PBE0-D3(BJ)/SMD//B3LYP-D4 gives the Si-O bond-breaking step in wet etching of low-k SiCOH (modeled by the Si(OSiH3)(CH3)2-OSiH3 cluster) by aqueous H2F3⁻ (3 additional explicit H₂O, etchant at 1 mol L⁻¹, associative reaction path) (remark: this method missed its lab check; the change with temperature is unreliable; a lower path may exist) a log10 of the Eyring rate per bond in s⁻¹ (80 °C, 1 mol/L of etchant) of -0.8.
PBE0-D3(BJ)/SMD//B3LYP-D4 gives the wet-etch step in which aqueous OH⁻ breaks the Si-Ge bond of the SiGe cluster model Si(OH)2F-GeH3 (3 additional explicit H₂O, etchant at 1 mol L⁻¹, associative reaction path) (remark: this method missed its lab check; the change with temperature is unreliable; ωB97M-V's barriers for Ge and SiGe are far above those from measured etch rates) a log10 of the Eyring rate per bond in s⁻¹ (80 °C, 1 mol/L of etchant) of 4.7.
PBE0-D3(BJ)/SMD//B3LYP-D4 gives the aqueous cleavage of the Si-O bond of Si(OSiH3)F2-OSiH3 (a cluster model of SiO2) by HF2⁻ (1 further explicit water, etchant at 1 mol/L, associative path) (remark: this method missed its lab check; the change with temperature is unreliable; with so few waters the barrier may be far off) a log10 of the Eyring rate per bond in s⁻¹ (80 °C, 1 mol/L of etchant) of 3.9.
PBE0-D3(BJ)/SMD//B3LYP-D4 gives Al–N bond cleavage in Al(OH)2(H2O)-NHAl(OH)2(H2O) (a cluster model of AlN) by HBr in aqueous solution (via initial addition of the incoming ligand to the metal, 1 M etchant as a preformed complex, 3 added explicit waters) (remark: this method missed its lab check; the change with temperature is unreliable; the metal has fewer neighbors than in many solids, so may react far more easily than its film; the metal may hold too few waters; ωB97M-V's barriers on metals are below measured ones; forms with a further bridge, which can be much lower, were left out) a log10 of the Eyring rate per bond in s⁻¹ (80 °C, 1 mol/L of preassociated etchant) of 1.6.
PBE0-D3(BJ)/SMD//B3LYP-D4 gives the reaction [Ga(OH)3–NH2]⁻(aq) + H3PO4(aq) (Ga–N cleavage, cluster model of GaN in alkali) (3 added explicit waters, c(etchant) = 1 mol/L, via initial addition of the new group to the metal) (remark: this method missed its lab check; the change with temperature is unreliable; the metal has fewer neighbors than in many solids, so may react far more easily than its film; the metal may hold too few waters; ωB97M-V's barriers on metals are below measured ones) a log10 of the Eyring rate per bond in s⁻¹ (80 °C, 1 mol/L of etchant) of 7.7 and a log10 of the Eyring rate per bond in s⁻¹ (160 °C, 1 mol/L of etchant) of 8.8.
PBE0-D3(BJ)/SMD//B3LYP-D4 predicts that the aqueous cleavage of the Si-O bond of Si(OH)3-OH by water (helped by NH4⁺) (3 additional explicit H₂O, etchant at 1 mol L⁻¹, associative reaction path) (remark: this method missed its lab check; the change with temperature is unreliable) has a log10 of the Eyring rate per bond in s⁻¹ (80 °C, 1 mol/L of etchant) of -1.7.
LC-ωPBE-D3(BJ)/SMD//B3LYP-D4 gives the aqueous cleavage of the Si-O bond of Si(CH3)F2-OSiH3 (a cluster model of a low-k organosilicate) by OH⁻ (3 further explicit waters, etchant at 1 mol/L, associative path) (remark: this method missed its lab check; the change with temperature is unreliable) a log10 of the Eyring rate per bond in s⁻¹ (80 °C, 1 mol/L of etchant) of 4.7.
LC-ωPBE-D3(BJ)/SMD//B3LYP-D4 predicts that the aqueous cleavage of the Mo-N bond of MoO2(OH)-NHMoO2OH (a cluster model of the oxidised surface of a nitride of Mo) by HF2⁻ (3 further explicit waters, etchant at 1 mol/L, a path on which the metal first binds the new group) (remark: this method missed its lab check; the change with temperature is unreliable; another path, with a much lower barrier, may be taken instead; the metal has fewer neighbors than in many solids, so may react far more easily than its film; the metal may hold too few waters; ωB97M-V's barriers on metals are below measured ones; forms with a further bridge, which can be much lower, were left out) has a log10 of the Eyring rate per bond in s⁻¹ (80 °C, 1 mol/L of etchant) of 9.1.
r2SCAN-D4/SMD//B3LYP-D4 predicts that the aqueous cleavage of the Si-O bond of Si(CH2OH)(OH)2-OSiH3 (a cluster model of a low-k film or a silane's monolayer) by HF2⁻ (3 additional explicit H₂O, etchant at 1 mol L⁻¹, associative reaction path) (remark: this method missed its lab check; the change with temperature is unreliable) has a log10 of the Eyring rate per bond in s⁻¹ (80 °C, 1 mol/L of etchant) of 6.3.
ωB97M-V/C-PCM//B3LYP-D4 gives the wet-etch step in which aqueous OH⁻ breaks the Cd-S bond of the CdS cluster model Cd(OH)(H2O)2-SH (3 additional explicit water molecules, 1 M etchant, hydrolysis) (remark: this method missed its lab check; the change with temperature is unreliable; the metal has fewer neighbors than in many solids, so may react far more easily than its film; the metal may hold too few waters; ωB97M-V's barriers on metals are below measured ones) a log10 of the Eyring rate per bond in s⁻¹ (80 °C, 1 mol/L of etchant) of 2.8.
r2SCAN-D4/SMD//B3LYP-D4 predicts that water-induced In–As bond scission in aqueous In(OH)2(H2O)-AsH2 (a molecular model of InAs) (no further explicit waters, etchant at 1 mol/L, hydrolysis) (remark: this method missed its lab check; the change with temperature is unreliable; the metal has fewer neighbors than in many solids, so may react far more easily than its film; the metal may hold too few waters; ωB97M-V's barriers on metals are below measured ones) has a log10 of the Eyring rate per bond in s⁻¹ (80 °C, in pure water) of -2.3 and a log10 of the Eyring rate per bond in s⁻¹ (160 °C, in pure water) of -0.4.
r2SCAN-D4/SMD//B3LYP-D4 predicts that the HF-promoted aqueous-phase hydrolysis of the Si-O linkage in the Si(OH)2F-OSi(OH)3 cluster representing SiO2 (3 additional explicit H₂O, etchant at 1 mol L⁻¹, associative reaction path) (remark: this method missed its lab check; the change with temperature is unreliable) has a log10 of the Eyring rate per bond in s⁻¹ (80 °C, 1 mol/L of etchant) of 3.7.